Within a collision-limit estimate on r2SCAN-D4//PBE0-D3(BJ), the gas-phase reaction TeMe(OiPr) → TeMe + OiPr (remark: not checked against measurements; spin-orbit coupling is treated only roughly) is found to have a log10 of an upper bound on the high-pressure rate constant in s⁻¹ at 200 °C of -3.6, a log10 of an upper bound on the high-pressure rate constant in s⁻¹ at 300 °C of 0.3 and a log10 of an upper bound on the high-pressure rate constant in s⁻¹ at 400 °C of 3.0. An In atom (bonded to 5 O; to 6 O without the defect; 2.30 Å from the defect) at an O vacancy (charge 0; the missing O was bonded to 3 In; nearest metals In at 1.8 Å, In at 2.3 Å, In at 2.3 Å, Ga at 3.6 Å and Zn at 3.6 Å) in InGaZnO4 (amorphous, low density, 5.53 g/cm³) was studied in LAK on r2SCAN geometries (remark: such values missed their lab check, which had only other elements; a learned potential made the glass), where its QCC C_Q for In-115 equals -235 MHz. The recoil ejection of O from the surface of α-quartz SiO2(0001) with 9.7 geminal silanols per nm² (single recoil event of 12.93 eV, O knocked outward at 0° to the surface normal, starting 1.51 Å below the highest atom, 2 O-Si bonds to the substrate, 1.44 nm² supercell at 0 K) was studied in r2SCAN molecular dynamics, where its magnetization integrated over the atomic spheres of the O at 58.15 fs equals 1.44 μ_B, its magnetization integrated over the atomic spheres of the O at 74.65 fs equals 1.56 μ_B and its magnetization integrated over the atomic spheres of the O at 92.65 fs equals 1.56 μ_B. a coherent rutile TiO2/SnO2 multilayer with periodic (001) stacking (1 and 1 cation planes in turn, stress-free, space group Cmm2, the ideal rutile cell's axes a ≤ b) was studied in PBEsol (remark: not checked against measurements; undoped rutile TiO2 comes out much too soft), where its average a-axis polar displacement of titanium atoms equals 0.000 Å, its average b-axis polar displacement of titanium atoms equals 0.000 Å, its polar displacement parallel to c averaged over titanium sites equals 0.140 Å and its ionic polarization calculated from formal charges equals 13.5 μC/cm². Within r2SCAN+rVV10, the removal of one surface atom as Mo(g) on initially unpassivated molybdenum (110) surface with hydrogen adsorbed to an areal density of 10.7 atoms/nm² (0.84 nm² surface cell) (remark: not checked against measurements; an upper bound) is found to have a ΔE_rem (minimum over sites found, any ligands supplied by the surface) of 7.55 eV. Within RPBE//r2SCAN+rVV10, fluorinated w-ZnO(0001) (5.6 bridging F nm⁻²) after O → 2 F substitution at 5.5 O sites nm⁻² (1.08 nm² surface cell) (remark: the polar slab has an unscreened field) is found to have a modification-induced vacuum level shift, measured against the potential deep inside the slab of 0.91 eV. Within LDA on rescaled PBEsol geometries, the (2 2 -1) face of MoSi2 (C11b structure, unreconstructed, vicinal to (110), lowest-energy edge termination in PBEsol at midway chemical potentials, whose least coordinated atom is Si with 5 neighbours, with 1 more Si atom per period than the crystal and its terraces would have) (remark: not checked against measurements) is found to have a surface formation energy (chemical potentials midway between the pure elements' limits) of 2.5 J/m². A C atom (bonded to 3 H and C; the lower in binding energy of 2 such) of intact adsorbed iPrOH on am-HfO2 with a surface OH concentration of 6.7 per nm² (adsorbate coverage of 0.84 per nm²) was studied in HSE06 ΔSCF on r2SCAN+rVV10 geometries (remark: its lab check passed, but had no case like this; one small patch, and a learned potential made the glass), where its BE(C 1s) relative to E_vac of the surface prior to adsorption (single-line experimental calibration) equals 289.57 eV. Mn substituting for Al at the Σ3 (112)[1-10] symmetric tilt grain boundary in CsCl-type RuAl (2.29 solutes per nm² of boundary) was studied in PBEsol (remark: the functionals differ on the solute's moment), where its magnetic moment of the Mn impurity equals 1.83 μ_B. Ru(C6H6)(chd) adsorbed on Ru(0001) precovered with 1.3 C6H6 per nm² (1.59 nm² cell, chd: 1,3-cyclohexadiene) was studied in rev-vdW-DF2, where its net Bader charge of the adsorbate equals -0.31 e, its change in work function due to adsorption equals -0.34 eV and its highest unscaled harmonic adsorbate frequency ω_max equals 3097 1/cm. the gas-phase dissociation Co(allyl)(CO)3⁺ → Co(allyl)(CO)2 + CO⁺ was studied in ωB97M-V//ωB97X-D3(BJ) (remark: not checked against measurements; the double hybrid and the other functionals disagree), where its 0 K dissociation energy equals 8.33 eV. the bond-scission step SiCl3N(C(CH3)(NCH(CH3)2))(CH(CH3)2)(ad) → Cl(ad) + SiCl2N(C(CH3)(NCH(CH3)2))(CH(CH3)2)(ad) on the Si-terminated (111) facet of CoSi2 was studied in rev-vdW-DF2, where its r(Si···Cl) of the scissile bond in the transition structure equals 2.37 Å, its magnitude of the imaginary vibrational wavenumber at the saddle point, slab kept rigid equals 125 1/cm, its total net Bader charge of the adsorbed species in the TS geometry equals -0.21 e and its change in forward activation energy on including zero-point energy equals -0.03 eV. gaseous SiCl2(CH3)2 (N2 bath gas at 100 Pa, reactant at 10 Pa) was studied in unimolecular rate theory on PBE0-D3(BJ) (remark: the same calculation in ωB97M-V missed its lab check on main-group rates; faster routes may be missing), where its log₁₀ of the overall single-step unimolecular decomposition rate (s⁻¹) at 100 °C equals -29.9, its log₁₀ of the overall single-step unimolecular decomposition rate (s⁻¹) at 200 °C equals -20.7, its log₁₀ of the overall single-step unimolecular decomposition rate (s⁻¹) at 300 °C equals -14.6, its log₁₀ of the overall single-step unimolecular decomposition rate (s⁻¹) at 400 °C equals -10.1 and its T(k_tot = 0.01 s⁻¹) for one-step unimolecular decomposition equals 675 °C. an α-In2Se3-type monolayer of Ga2Se3 at the transition state of uniform reversal with its dipole like the polar form's (the polar form is taken with its fourfold metal below and sixfold above, in an applied vertical field D/ε0, positive upward, atoms held fixed) was studied in PBEsol (remark: not checked against measurements), where its E_rel w.r.t. the polar form at an E-field of 2 V/nm equals 67.69 meV per 5-atom cell. gaseous Ru(EtCp)(dmpd) (name: (2,4-dimethylpentadienyl)(ethylcyclopentadienyl)ruthenium (DER)) was studied in B2GP-PLYP-D3(BJ)//ωB97X-D3(BJ) (remark: not checked against measurements; the ion is at best metastable), where its AEA with rearrangement upon electron attachment equals -0.67 eV and its VDE of the rearranged anion equals 1.15 eV. gaseous Mo(C2H4)(CO)2⁺ (doublet, cation of: dicarbonyl(ethylene)molybdenum) was studied in ωB97X-D3(BJ) (remark: a ground state's spin is unsure), where its length of the shortest bond between central Mo and ligand C equals 1.983 Å, its longest Mo(center)–C(ligand) distance equals 2.184 Å, its C–Mo–C angle equals 93 deg and its C-Mo-C2H4 angle equals 94 degrees.